Computed values

r2SCAN+rVV10 predicts that a surface Hf atom (bonded to 6 O, and to N of the adsorbate; 3.0 Å below the adsorbate-free surface's top heavy atom) beside intact adsorbed aniline on am-HfO2 with a surface OH concentration of 6.7 per nm² (surface coverage 0.84 nm⁻²) (remark: one small patch, and a learned potential made the glass) has a shortest Hf–O bond length of 2.05 angstrom, a Hf-O bond length (max) of 2.29 angstrom and a Hf(surface)-N(adsorbate) bond distance of 2.46 angstrom.